compound, space group, theory, remark, formation energy [eV/atom]
BiInSb2Se6, Imm2, HSE06 hybrid DFT, -, -0.1
Cd₃HgSe₃Te, P3m1, AM05, doubtful: it includes the strain energy of another functional's geometry, -0.5
LiVO3, Cm, BEEF-vdW, -, -2.4
CoIrSi₂Sr₂, P-4m2, GGA-PBEsol, -, -0.6
AuBaSi, P6₃/mmc, BLYP, -, -0.7
Ba2MgRh, R3m, r2SCAN meta-GGA, -, -0.2
AsBeNa, P4/nmm, mBEEF, -, -0.5
CsKSe, P4/nmm, MS-B86bl, -, -1.1
CaO₆PbSnSr, Pc, r2SCAN meta-GGA, -, -2.2
AgCa₂, I4/mmm, BLYP, -, -0.3
CsNa2Sc3Se6, Cm, AM05, -, -1.5
Hf₂N₄RuTi, P2/m, MACE-MPA-0 (machine-learned potential), -, -1.2